First-principles data

Within HSE06 ΔSCF on r²SCAN+rVV10 geometries, a surface Hf atom (bonded to 6 O, and to F of the adsorbate; 1.8 Å below the adsorbate-free surface's top heavy atom) beside intact adsorbed XeF2 on HfO2(-111) (monoclinic, hydroxylated, 2.3 terminal OH nm⁻² + 2.3 bridging OH nm⁻²) (coverage 0.76 per nm²) (remark: its lab check passed, but had no case like this; at best metastable, as a reacted form is lower; less sure for a transition metal in a compound) is found to have a core-level Hf 4f7/2 binding-energy shift (relative to the substrate's own line) of 0.25 eV.